Computed values

Within HSE06 + SOC, free carriers (electrons) in strontium lanthanum scandium oxide (SrLaScO4) [Cmc2_1] is found to have a thermoelectric power at 900 K and a carrier density of 1e+18 cm⁻³ of -673 μV/K, a thermoelectric power at 900 K and a carrier density of 1e+19 cm⁻³ of -475 μV/K, a thermoelectric power at 900 K and a carrier density of 1e+20 cm⁻³ of -284 μV/K and a thermoelectric power at 900 K and a carrier density of 1e+21 cm⁻³ of -126 μV/K.